DFT results

Q: What does GGA-PBE give for orthorhombic cobalt ditelluride (010) in Pnnm (6.3 Å film)?
A: The workfunction is 4.8 eV.